We ran G0W0@r2SCAN + r2SCAN relaxation energies on a substitutional Mo impurity at the Pb site in tetragonal PbTiO$_{3}$ (P4mm) (remark: less sure for a partly filled d or f shell; the host's gap is unsure; not converged with the cell's size; not checked against measurements) and found that its charge-state transition level (+4/+3) referenced to the VBM is 1.03 eV.
When a Si self-interstitial in beta-Si$_{3}$N$_{4}$ (net spin 0 μB at charge +2 and 1 μB at charge +1) is calculated with DD-r2SCAN, the charge-state transition level (+2/+1) referenced to the VBM is 2.70 eV and the charge-state transition level (+2/+1) under the CBM is 4.25 eV.
When a vacancy of O in free-standing monolayer BiOCl is calculated with dielectric-dependent range-separated hybrid r2SCAN (remark: one charge is never the lowest in HSE06 (negative U); such values missed their lab check), the charge-state transition level (0/-1) referenced to the VBM is 4.38 eV, the charge-state transition level (0/-1) under the CBM is 0.56 eV, the ε(0/-1) vs. vacuum is -4.43 eV, the charge-state transition level (-1/-2) referenced to the VBM is 3.99 eV, the charge-state transition level (-1/-2) under the CBM is 0.95 eV and the ε(-1/-2) vs. vacuum is -4.82 eV.
We ran r2SCAN+rVV10+SOC on Cu substituting for S in free-standing monolayer 2H-MoS$_{2}$ (remark: such values missed their lab check) and found that its charge-state transition level (+1/0) referenced to the VBM is 0.50 eV, its charge-state transition level (+1/0) under the CBM is 1.23 eV, its ε(+1/0) vs. vacuum is -5.63 eV, its charge-state transition level (0/-1) referenced to the VBM is 1.47 eV, its charge-state transition level (0/-1) under the CBM is 0.26 eV and its ε(0/-1) vs. vacuum is -4.66 eV.
We ran dielectric-dependent range-separated hybrid r2SCAN on Mo adatom on a freestanding h-BN monolayer (remark: such values missed their lab check) and found that its charge-state transition level (+1/0) referenced to the VBM is 2.69 eV and its ε(+1/0) vs. vacuum is -5.15 eV.
We ran HSE06 hybrid DFT on Al on Hf's site next to N on O's site in HfZrO4 (Pc) (an ordered alloy, in its lowest form at each charge) (remark: the pair may not be bound; its two charges lie on unlike sites or axes; not checked against measurements) and found that its charge-state transition level (+1/-2) referenced to the VBM is 2.45 eV, its pressure coefficient of the (+1/-2) charge transition level with respect to the valence band edge is -3 meV/GPa and its ∂(E$_{CBM}$ − ε(+1/-2))/∂P is 14 meV/GPa.
We ran HSE06 hybrid DFT on a substitutional Sn dopant adjacent to interstitial H in diamond cubic Si (Fd-3m) (net spin 0 μB at charge +1 and 1 μB at charge 0, in a metastable form at charge +1) (remark: one charge is never the lowest (negative U)) and found that its charge-state transition level (+1/0) referenced to the VBM is 0.10 eV and its charge-state transition level (+1/0) under the CBM is 1.04 eV.
We ran DD-r2SCAN on Ti on Hf's site next to interstitial N in monoclinic HfO2 (P21/c) (in its lowest form at each charge) (remark: not checked against measurements) and found that its charge-state transition level (+1/-1) referenced to the VBM is 3.09 eV, its pressure coefficient of the (+1/-1) charge transition level with respect to the valence band edge is 28 meV/GPa and its ∂(E$_{CBM}$ − ε(+1/-1))/∂P is -20 meV/GPa.
We ran DD-RSH-CAM on C on Y's site in YAG (Y3Al5O12) (Ia-3d) (remark: the host's gap may be too wide; this method missed its lab check) and found that its charge-state transition level (+1/0) referenced to the VBM is 4.96 eV, its charge-state transition level (+1/0) under the CBM is 3.13 eV, its charge-state transition level (0/-1) referenced to the VBM is 5.46 eV, its charge-state transition level (0/-1) under the CBM is 2.63 eV, its charge-state transition level (-1/-2) referenced to the VBM is 6.32 eV and its charge-state transition level (-1/-2) under the CBM is 1.77 eV.
We ran dielectric-dependent range-separated hybrid r2SCAN on Zn substitutional at the Sn site of freestanding single-layer SnO (remark: such values missed their lab check) and found that its charge-state transition level (0/-1) referenced to the VBM is 4.14 eV, its charge-state transition level (0/-1) under the CBM is 1.48 eV and its ε(0/-1) vs. vacuum is -2.91 eV.
When Sb on Sn's site beside a vacancy of S in free-standing monolayer 1T-SnS2 is calculated with r2SCAN+rVV10 (remark: such values missed their lab check), the charge-state transition level (0/-1) referenced to the VBM is 1.83 eV, the charge-state transition level (0/-1) under the CBM is 0.12 eV and the ε(0/-1) vs. vacuum is -5.29 eV.
We ran r2SCAN with HSE06 band edges on a substitutional Pt impurity at the Al site in GaAl$_{7}$N$_{8}$ (Cm) (an ordered alloy, on the 2a site with 4 N neighbours at a mean 1.90 Å) (remark: spin-orbit coupling matters here, and is left out; less sure for a partly filled d or f shell; a charge may not be stable; an unsure finite-size correction; the host's gap may be too narrow) and found that its charge-state transition level (+3/+2) referenced to the VBM is 0.10 eV and its charge-state transition level (+3/+2) under the CBM is 5.12 eV.
We ran DD-r2SCAN on a gallium–nitrogen divacancy in wurtzite GaN (in its lowest form at each charge) (remark: not checked against measurements) and found that its charge-state transition level (0/-1) referenced to the VBM is 1.42 eV, its pressure coefficient of the (0/-1) charge transition level with respect to the valence band edge is -60 meV/GPa and its ∂(E$_{CBM}$ − ε(0/-1))/∂P is 98 meV/GPa.
We ran HSE06 hybrid DFT on interstitial O in amorphous In-Ga oxide (In:Ga = 1:1) (at a site where it rests at charge 0 as a peroxide ion, with O bonded to Ga at 1.90 Å, In at 2.18 Å, In at 2.53 Å, and O bonded to In at 2.13 Å, In at 2.43 Å) (remark: a learned potential made the glass; not checked against measurements, and a related check on crystals missed; one site in one model) and found that its charge-state transition level (0/-2) referenced to the VBM is 1.61 eV.
We ran HSE06 + a hydrogenic model with r2SCAN's band mass on a substitutional Si impurity at the In site in zinc blende InP (remark: this method missed its lab check) and found that its charge-state transition level (+1/0) referenced to the VBM is 1.42 eV and its charge-state transition level (+1/0) under the CBM is 0.00 eV. When InP (F-43m) is measured, the defect level below the conduction band is 7 meV (for Si, donor) and the defect level below the conduction band is 7 meV, or 0.007 eV (for Si, donor, In site).
When interstitial O in amorphous InGaZnO$_{4}$ (cooling rate of 270 × 10¹² K/s) (at a site where it rests at charge 0 as a peroxide ion, with O bonded to Ga at 2.05 Å, and O bonded to Zn at 1.98 Å, In at 2.28 Å, In at 2.29 Å) is calculated with r2SCAN meta-GGA (remark: a learned potential made the glass; not checked against measurements, and a related check on crystals missed; one site in one model; includes a lasting rearrangement of the glass), the charge-state transition level (0/-2) referenced to the VBM is 0.43 eV.